DFT results

compound  functional  remark  ideal work of separation (W_sep) [J/m²]
Pm-3m ScAl3(100) on I41/amd HfSiO4(110)  r²SCAN+rVV10  this method failed a lab check: work of separation  1.20